{"compound": "single Cu adatom on 1.5% biaxially tensile-strained Ru(0001)", "method": "RPBE", "remark": "not checked against measurements", "E_d (hopping, easiest direction) [eV]": 0.108}
{"compound": "single Cu adatom on Cu(100) with 25% of the surface-layer atoms replaced by Ni", "method": "PBEsol", "remark": "not checked against measurements; the added element's arrangement is assumed", "E_d (hopping, easiest direction) [eV]": 0.739, "activation energy for adatom exchange with a surface atom [eV]": 0.872}
{"compound": "isolated Ru adatom on Mo(110) whose top layer contains Mn at a fraction of 1/4", "method": "RPBE", "remark": "not checked against measurements; the added element's arrangement is assumed", "E_d (hopping, easiest direction) [eV]": 0.649}
{"compound": "single Ag atom adsorbed on a two-monolayer pseudomorphic Ag film on W(110)", "method": "r2SCAN+rVV10", "remark": "not checked against measurements; a lower route may have been missed; probably depends on the cell's size; the added element's arrangement is assumed", "E_d (hopping, easiest direction) [eV]": 0.251}